First-principles data

At the r²SCAN level, the hafnium tin oxide Hf<sub>3</sub>SnO<sub>8</sub> (P2) shows a largest shear thickness coupling k2 of 0.9 %, a largest clamped film e31f of 0.50 C/m² and a largest harvesting figure of 1.4 GPa.
At the r²SCAN level, KIO<sub>3</sub> (R3c) shows a largest shear thickness coupling k2 of 20.3 %, a largest clamped film e31f of 0.58 C/m² and a largest harvesting figure of 2.2 GPa.
At the r²SCAN+rVV10 and r²SCAN level, Cd<sub>2</sub>GeSiAs<sub>4</sub> (I-4) shows a largest shear thickness coupling k2 of 0.4 %, a largest clamped film e31f of 0.15 C/m² and a largest harvesting figure of 0.2 GPa.
At the r²SCAN+rVV10 and r²SCAN level, the zinc telluride ZnTe (P6<sub>3</sub>mc) shows a largest shear thickness coupling k2 of 0.0 %, a largest clamped film e31f of 0.04 C/m² and a largest harvesting figure of 0.02 GPa.
According to r²SCAN, the magnesium zinc sulfide MgZn<sub>3</sub>S<sub>4</sub> (I-42m) has a largest shear thickness coupling k2 of 1.1 %, a largest clamped film e31f of 0.19 C/m² and a largest harvesting figure of 0.49 GPa.
At the r²SCAN level, the strontium tantalum nitride Sr<sub>2</sub>TaN<sub>3</sub> (Cmc2<sub>1</sub>) shows a largest shear thickness coupling k2 of 14.3 %, a largest clamped film e31f of 1.25 C/m² and a largest harvesting figure of 12.6 GPa.
At the r²SCAN+rVV10 and r²SCAN level, the magnesium mercury selenide MgHgSe<sub>2</sub> (Pna2<sub>1</sub>) shows a largest shear thickness coupling k2 of 3.7 %, a largest clamped film e31f of 0.40 C/m² and a largest harvesting figure of 1.5 GPa.
At the r²SCAN+rVV10 and r²SCAN level, the sodium strontium phosphide NaSrP (P-62m) shows a largest shear thickness coupling k2 of 0.5 %, a largest clamped film e31f of 0.17 C/m² and a largest harvesting figure of 0.21 GPa.
At the r²SCAN level, Ga<sub>2</sub>Se<sub>2</sub>S (Cc) shows a largest shear thickness coupling k2 of 1.0 %, a largest clamped film e31f of 0.21 C/m² and a largest harvesting figure of 0.41 GPa.
According to r²SCAN+rVV10 and r²SCAN, the barium yttrium indium selenide Ba<sub>2</sub>YInSe<sub>5</sub> (Cmc2<sub>1</sub>) has a largest shear thickness coupling k2 of 0.7 %, a largest clamped film e31f of 0.24 C/m² and a largest harvesting figure of 0.5 GPa.
According to r²SCAN, half-Heusler IrZrAs (F-43m) has a largest shear thickness coupling k2 of 0.5 %, a largest clamped film e31f of 0.31 C/m² and a largest harvesting figure of 0.5 GPa.
According to r²SCAN, BiAlO3 (R3m) has a largest shear thickness coupling k2 of 59.4 %, a largest clamped film e31f of 7.38 C/m² and a largest harvesting figure of 80.1 GPa.
According to r²SCAN+rVV10 and r²SCAN, SiP<sub>2</sub>Se<sub>6</sub> (R3) has a largest shear thickness coupling k2 of 0.6 %, a largest clamped film e31f of 0.20 C/m² and a largest harvesting figure of 0.32 GPa.
According to r²SCAN+rVV10 and r²SCAN, the silver magnesium gallium telluride AgMg<sub>2</sub>GaTe<sub>4</sub> (I-42m) has a largest shear thickness coupling k2 of 0.7 %, a largest clamped film e31f of 0.11 C/m² and a largest harvesting figure of 0.2 GPa.
At the r²SCAN level, the lanthanum molybdenum oxide La<sub>2</sub>Mo<sub>2</sub>O<sub>9</sub> (P1) shows a largest shear thickness coupling k2 of 6.4 %, a largest clamped film e31f of 1.06 C/m² and a largest harvesting figure of 5.6 GPa.
According to r²SCAN+rVV10 and r²SCAN, Ga<sub>2</sub>SbP (P-4m2) has a largest shear thickness coupling k2 of 1.0 %, a largest clamped film e31f of 0.26 C/m² and a largest harvesting figure of 0.54 GPa.